Al2InYN4 [R3m] by WC -> mean electron mass 0.48 electron masses
ordered Sr0.5Ca0.5TiO3 [I-42m] by optB88-vdW (remark: doubtful) -> mean electron mass 0.85 electron masses
calcium difluoride (CaF2) [Fm-3m], -1% biaxial strain in the (111) plane by GGA-PBE -> mean electron mass 0.56 electron masses
Al2GaN3 [Immm] by GGA-PBEsol -> mean electron mass 0.37 electron masses
CuIn2PS2 [I-4m2] by LAK -> mean electron mass 0.13 electron masses
corundum-type Ta2Mg4O9, -1.2% biaxial strain in the (11-20) plane by r²SCAN -> mean electron mass 1.18 electron masses
orthorhombic calcium titanium trioxide, +2% biaxial strain in the (001) plane, other dimensions held by r²SCAN -> mean electron mass 0.76 electron masses
ordered BaZr0.5Ti0.5O3 [P4/mmm], +1.5% uniaxial strain along [110] by revTPSS (remark: doubtful) -> mean electron mass 0.70 electron masses